Calculated properties

We ran r2SCAN + T-matrix and Boltzmann transport on a molybdenum atom occupying an aluminum lattice site (Mo_Al) in AlSb (q = +1, S = 2/2, without phonon–carrier scattering, n_def = 1×10²⁰ cm⁻³) (remark: this method missed its lab check on dopants that give free carriers; the defect's scattering is probably a little low; leaves out scattering by the defect's spin or reorientation) and found that its mean phonon-defect scattering rate (0.5 THz) is 0.075 ns⁻¹, its mean phonon-defect scattering rate (1 THz) is 1.6 ns⁻¹, its mean phonon-defect scattering rate (1.5 THz) is 33 ns⁻¹, its mean phonon-defect scattering rate (2 THz) is 58 ns⁻¹ and its mean phonon-defect scattering rate (3 THz) is 49 ns⁻¹.
When a sodium atom occupying a zinc lattice site (Na_Zn) in ZnInGaO4 (space group R3m) (ordered host, 1×10²⁰ defects per cm³ in charge state -1, excluding free-carrier scattering) is calculated with PBEsol (partly with r2SCAN force constants) + T-matrix and Boltzmann transport (remark: the same calculation in r2SCAN missed its lab check on dopants that give free carriers; the defect's scattering is probably a little low; the change in the bonds probably reaches beyond the atoms calculated; the real, disordered material conducts heat much less well), the mean phonon-defect scattering rate (0.5 THz) is 0.020 ns⁻¹, the mean phonon-defect scattering rate (1 THz) is 0.30 ns⁻¹ and the mean phonon-defect scattering rate (1.5 THz) is 1.8 ns⁻¹.
When a tungsten atom occupying a silicon lattice site (W_Si) in 3C-SiC (neutral charge state, spin moment 2 μB, defect density 1×10²⁰ cm⁻³) is calculated with HSE06 (partly with r2SCAN force constants) + T-matrix and Boltzmann transport (remark: the same calculation in r2SCAN missed its lab check; leaves out scattering by the defect's spin or reorientation; from a small supercell, whose images affect the defect strongly), the mean phonon-defect scattering rate (2 THz) is 6.5 ns⁻¹, the mean phonon-defect scattering rate (3 THz) is 990 ns⁻¹, the mean phonon-defect scattering rate (4 THz) is 100 ns⁻¹, the mean phonon-defect scattering rate (6 THz) is 49 ns⁻¹, the mean phonon-defect scattering rate (8 THz) is 75 ns⁻¹ and the mean phonon-defect scattering rate (12 THz) is 78 ns⁻¹.